Simulation summary

Within r2SCAN, BeSe (beryllium selenide) (F-43m, No. 216) (under uniaxial tension along [111], all other stress components relaxed) is found to have a smallest Christoffel matrix eigenvalue ρv² over all directions at 12.5% tensile strain of -0.7 GPa. The Y-N pair (Y_Hf–N_O) in hafnon (hafnium silicate) (energetically preferred configuration in each charge state) was studied in HSE06 (remark: the pair may not be bound; not checked against measurements), where its (2-/1-) defect level above the top of the valence band equals 3.13 eV, its pressure coefficient of the (-1/-2) charge transition level with respect to the valence band edge equals 9 meV/GPa and its d(E_C − E_T)/dp, -1/-2 level equals 16 meV/GPa. An In atom (bonded to 6 O; 3.69 Å from the defect) at an O vacancy holding one H (charge -1; as H on metal; the missing O was bonded to 2 In and 1 Ga; nearest metals Ga at 2.0 Å, In at 2.4 Å, In at 2.4 Å, Zn at 3.1 Å and Ga at 3.1 Å) in non-crystalline In–Ga–Zn oxide with [In]:[Ga]:[Zn] = 2:1:3 was studied in HSE06 on r²SCAN geometries (remark: such values missed their lab check, which had only other elements; a learned potential made the glass; it may ionize in a larger cell; metals trap two of the electrons, and in HSE06 such forms are almost never as stable as charge +1; includes a lasting rearrangement of the glass), where its C_Q(¹¹⁵In) equals 171 MHz. Within r²SCAN+rVV10, OH on α-cristobalite SiO2(101) with 4.9 Cl/nm² (undissociated, 0.61 molecules/nm²) (remark: at best metastable, as a reacted form is lower in r2SCAN+rVV10) is found to have a shortest bond from adsorbate O to surface Si of 1.80 Å and a largest-magnitude change in O-H bond length on adsorption (signed) of -0.001 Å. A Be-for-Bi substitution (Be_Bi) in Aurivillius-phase strontium bismuth tantalate (Cmc2_1, No. 36) was studied in HSE06, where its nearest-neighbour distance d_NN of Be (neighbour: O), charge +3 equals 1.53 Å, its off-centre displacement of the Be atom at charge +3 equals 1.23 Å, its nearest-neighbour distance d_NN of Be (neighbour: O), charge -1 equals 1.54 Å and its off-centre displacement of the Be atom at charge -1 equals 1.22 Å. Within r²SCAN+rVV10, a Si dangling bond (backed by one Ge, one O and one Si) near the interface of HfO2/SiO2 on Si0.5Ge0.5(001) strained to Si (0.4 Å into the Si0.5Ge0.5 from interface 4, the lower (001) face of Si0.5Ge0.5 against SiO2, total charge 0, reaction: among the atoms of Si• + HF, a step that breaks Hf-F and forms Si-F) (remark: one path at one site in one model; a more direct path may be much lower; not checked against measurements) is found to have a transition-state energy, E_TS, with the bare neutral dangling bond and HF in the gas phase as the energy zero of -0.51 eV. The H-Al pair (H_i–Al_Ti) in rutile (titanium dioxide) (charge -1, spin 1/2, about C1 symmetry, nucleus: Ti with 6 O at 1.97 to 2.04 Å, with the most spin) was studied in PBEsol on HSE06 geometries (remark: hardly checked against measurements for such a metal; much of the isotropic part may be the PAW potential's error; the orbital term is left out, and may be large), where its ⁴⁷Ti isotropic hyperfine coupling constant equals 11.2 MHz. An ordered monolayer of the amine C8H19N (R-NH2 → RNH2*, R = octyl) on bare CoSi2(111), ending in a Si-Co-Si trilayer was studied in rev-vdW-DF2 (remark: not checked against measurements; a small difference, which magnifies errors; at one density or more, not every molecule is bonded to the surface), where its grafting energy per additional molecule between grafting densities of 3.28 and 4.10 nm⁻² (negative = favourable) equals -1.0 eV and its grafting energy per additional molecule between grafting densities of 4.10 and 5.47 nm⁻² (negative = favourable) equals 0.4 eV. Within harmonic transition-state theory on RPBE//rev-vdW-DF2, the reaction AlCpI2* → AlCpI* + I* on Al-terminated NiAl(100) is found to have a log10 of the reactive sticking coefficient at 300 °C of 0.0. Within RPBE, a single Ta atom adsorbed on Rh(100) (remark: the same calculation in r2SCAN+rVV10 missed its lab check on metal adatoms; the adatom is metastable, as it's lower once it enters or rearranges the surface) is found to have an atomic adsorption energy with respect to the isolated atom (negative means binding) of -7.929 eV. Within r²SCAN+rVV10//rev-vdW-DF2, on-surface decomposition Co(CH3CH(CH3)NC(CH3)NC(CH3)CH3)* → Co* + CH3CH(CH3)NC(CH3)NC(CH3)CH3* over Co/Si-terminated CoSi(100) (remark: this method puts whole depositions too far uphill; the energy of spin polarization is rev-vdW-DF2's; the slab's lower magnetic state isn't used) is found to have a ΔE of reaction with adsorbates at infinite separation of 0.68 eV. a Ge dangling bond (backed by three O) after Cl addition, near the GeO2/Ge(001) interface (in the amorphous GeO2, 3.6 Å away from interface 2) was studied in HSE06 (remark: one site in one model), where its net spin magnetic moment in charge state 0 equals 0.00 Bohr magnetons, its shortest bond length of the Cl atom, to Ge, charge state 0 equals 2.090 Å and its IAO-based partial atomic charge on Cl at total charge 0 equals -0.23 e. Within r²SCAN+rVV10, Pca2₁ ZrO2 with 12.5% Ce on the cation sites ((001) film, +2% biaxial strain, one Zr28Ce4O64 SQS, lowest-barrier unconstrained switching path found, 32 f.u.) (remark: not checked against measurements; the path passes a structure below both polar states) is found to have a polarization switching barrier of 13.9 meV per formula unit. (Dy, F) co-doped rutile TiO2 with 1 Dy replacing Ti and 1 F replacing O in 16 formula units (lowest-energy configuration in the search, zero-stress geometry, symmetry Cm) was studied in r²SCAN+rVV10 (remark: not checked against measurements; the rutile cell can't hold a distortion that may lower it; 4f levels left out), where its oxygen character of the valence-band-edge states equals 0.98, its fractional contribution of titanium to the conduction band edge equals 0.95 and its fractional contribution of oxygen to the conduction band edge equals 0.05. the second intermediate in the aqueous cleavage of the Zr-O bond of Zr(OH)F2-OZr(OH)3 (a cluster model of ZrO2) by H3PO4 (3 further explicit waters, etchant at 1 mol/L, a path on which the metal first binds the new group; at this point: with the bond whole and a new group other than water on the metal) was studied in B3LYP-D4/C-PCM, where its length of the Zr–O bond to the leaving group equals 2.225 Å. The recoil ejection of HfCl from the surface of m-HfO2(-111) (bare, then O exchanged for 2 Cl, 0.8/nm²) (HfCl (bridging ligands included) given a 19.6 eV kick normal to and out of the surface, 5 Hf-O, 1 Hf-Cl and 1 Cl-Hf bonds to the surface, Hf lying 1.77 Å below the top atom, 1.31 nm² lateral cell, 0 K, one MD run, desorbing fragment = kicked atoms with retained ligands, minus any that broke loose) was studied in r²SCAN molecular dynamics (remark: may be off, as the trajectory didn't conserve energy well), where its kinetic energy of the leaving fragment in the normal direction, t = 13.9 fs equals 17.57 eV, its kinetic energy of the leaving fragment in the normal direction, t = 25.55 fs equals 14.67 eV, its kinetic energy of the leaving fragment in the normal direction, t = 41.04 fs equals 11.09 eV, its kinetic energy of the leaving fragment in the normal direction, t = 57.25 fs equals 8.05 eV, its kinetic energy of the leaving fragment in the normal direction, t = 77.99 fs equals 4.74 eV and its kinetic energy of the leaving fragment in the normal direction, t = 108.08 fs equals 2.50 eV. Within r2SCAN, a Ga atom (bonded to 5 O; to 4 O without the defect; 3.33 Å from the defect) at an O vacancy (charge 0; the missing O was bonded to 1 In and 2 Ga; nearest metals Ga at 1.8 Å, In at 1.8 Å, Ga at 2.8 Å, Ga at 3.3 Å and Zn at 3.3 Å) in non-crystalline In–Ga–Zn oxide with [In]:[Ga]:[Zn] = 1:3:2 (remark: such values missed their lab check; a learned potential made the glass) is found to have a quadrupole interaction constant C_Q of the ⁷¹Ga nucleus of -12.1 MHz and an electric-field-gradient (EFG) asymmetry η of 0.38. In-site-doped InSb (F-43m) with 4.5×10²⁰ Ge atoms per cm³ (3.12% of that sublattice) (periodically repeated neutral impurity, at the pure host's r2SCAN+rVV10 lattice constants, SOC not included) was studied in TASK on r²SCAN geometries (remark: the same calculation in HSE06 missed its lab check), where its band-filling shift of the absorption edge for as many electrons in the rigid bands of the dopant-free host equals 1.089 eV, its rigid-band electron optical effective mass of the undoped host at equal carrier density equals 0.192 m_e and its unscreened plasma energy E_p for an equal density of conduction electrons in the frozen band structure of the undoped crystal equals 1.80 eV. Si on C's site in C (Fd-3m) (neutral) was studied in HSE06 (partly with r²SCAN force constants) + T-matrix (remark: not checked against measurements), where its lowest frequency of resonant phonon scattering, identified from phase shifts, sharp or broad equals 14 THz. Within HSE06 ΔSCF on r²SCAN+rVV10 geometries, an N atom (in a molecule with no bond to the surface; bonded to 3 H; accepting an H bond from O, donating an H bond to O) of intact adsorbed NH3 on (2×1)-reconstructed Si(100) surface with one Si–OH and one Si–H per dimer, all Si–OH on the same side of the row (0.85 nm⁻² coverage) (remark: not checked against measurements; the surface is metastable, as it has a lower form) is found to have a XPS chemical shift of N 1s vs. N bonded to 3 H in NH3(g) of -1.32 eV. Within RPBE ΔSCF on r²SCAN+rVV10 geometries, a C atom (in C2H6Al; bonded to 3 H and Al; C-Al 1.99 Å) of the adsorbed product of the step O-H* + AlMe3 → O-AlMe2* + CH4 on TiN(111), with a full layer of O in the places of the next N, and H on one O in three (coverage 1.08 per nm²) (remark: not checked against measurements; an idealized termination; the product may have lower forms; the hole is probably overscreened in this small cell) is found to have a vacuum-referenced C 1s BE shift (adsorbate-free substrate's work function added) from the vapor-phase AlMe3 value for C with bonds to 3 H and Al of -1.98 eV. Within r²SCAN+rVV10, the band of the bend of OH bonded to Ga and In (the lower in wavenumber of 2 such; one mode per cell) at the reacting site after the step O-H* + HfCl4 → O-HfCl3* + HCl on amorphous InGaZnO4 surface with 6.9 OH groups per nm² (supercell cross-section 1.2 nm²) (remark: one small patch, and a learned potential made the glass; the product may have lower forms) is found to have a share of the assigned vibration in the band of 72 %. an extra Au atom in organosilicate glass (SiCOH) with one methyl group to each Si (net charge 0, mean of the cells) was studied in PBEsol on r²SCAN geometries (remark: not checked against measurements; the glass is a bond-switching model; a saddle is unconfirmed; a lower path may be missing), where its energy barrier to migrate 10 Å from the most stable site equals 1.11 eV. Within r²SCAN ΔSCF on r²SCAN+rVV10 geometries, a Si atom (in SiH3; bonded to 3 H, and to Ge of the surface) of reacted SiH3Cl (split into SiH3 (on Ge) and Cl (on Ge)) on adsorbate-free Ge(100) with buckled Ge-Ge dimers in a p(2×2) arrangement (0.78 nm⁻² coverage) (remark: not checked against measurements; other products may be lower) is found to have a ΔE_B(Si 2p3/2) relative to gaseous SiH3Cl (reference Si bound to 3 H and Cl) of -3.16 eV, an initial-state component of the Si 2p3/2 core-level binding energy shift, referenced to Si bonded to 3 H and Cl in isolated gas-phase SiH3Cl of -0.70 eV and a final-state (screening) contribution to the Si 2p3/2 core-level shift relative to Si bonded to 3 H and Cl in gaseous SiH3Cl of -2.46 eV.